First-principles data

When the recoil ejection of Hf from the surface of hydroxylated monoclinic HfO2(-111), with 2.3 terminal OH and 2.3 bridging OH per nm² (kick along the outward normal to the Hf atom, which has 6 Hf-O bonds to the surface and lies 2.28 Å below the highest atom, 1.31 nm² cell at 0 K) is calculated with HSE06 on r2SCAN geometries (remark: not checked against measurements), the unrelaxed binding energy of Hf (cost of removal as a neutral atom, all atoms fixed) is 24.70 eV.